First-principles data

We ran r²SCAN on Cs₂FeBrF₆ [I4/mmm, No. 139] (+1.2% uniaxial deformation along [110]) and found that its mean transverse strain is -0.185 %.
We ran r2SCAN+D3(BJ) on 1T-NbSe2 [P-3m1] (-2.4% uniaxial strain along [11-20]) and found that its mean transverse strain is 0.545 %.